{"formula": "LiBiO3", "sg": "#148", "xc": "HSE06", "formation energy from the elements [eV atom⁻¹]": -1.13}
{"formula": "NbOBr2", "sg": "#71", "case": "no spin", "xc": "r2SCAN", "formation energy from the elements [eV atom⁻¹]": -1.77}
{"formula": "orthorhombic GdMnO3", "xc": "r²SCAN+U+rVV10", "formation energy from the elements [eV atom⁻¹]": -3.00}
{"formula": "Ba2ZnWO6", "sg": "#225", "xc": "r²SCAN+U", "formation energy from the elements [eV atom⁻¹]": -2.70}